Computed values

Q: What does r2SCAN give for Sr2CN2BrI (Cm, #8)?
A: The hole mass (harmonic mean over directions) is 1.304 m_e.

Q: What does TASK give for ZnIn2Te2Se2 (C2, #5)?
A: The hole mass (harmonic mean over directions) is 0.316 m_e.

Task: estimate the r2SCAN result for Mg3HfZr2Ir3In3 (Imm2) (remark: doubtful).
Answer: hole mass (harmonic mean over directions) 0.545 m_e

Q: What does LDA give for NaAlI4 (I-4) (remark: doubtful)?
A: The hole mass (harmonic mean over directions) is 0.897 m_e.

Task: estimate the HSE06+D3(BJ) result for Y2GeBrCl (C2/m, #12).
Answer: hole mass (harmonic mean over directions) 0.539 m_e and energy of mixing from Y2GeCl2 and Y2GeBr2 in the P-3m1 structure 1.520 meV/atom

Q: What does rVV10 give for Al2S2ClBr (Cm, #8) (remark: doubtful)?
A: The hole mass (harmonic mean over directions) is 1.020 m_e.

Task: estimate the MS0 result for Mg3Zn2O5 (R-3m).
Answer: hole mass (harmonic mean over directions) 1.117 m_e

Q: What does mBJ give for PbCd2S3 (Imm2, #44) (remark: doubtful)?
A: The hole mass (harmonic mean over directions) is 1.769 m_e.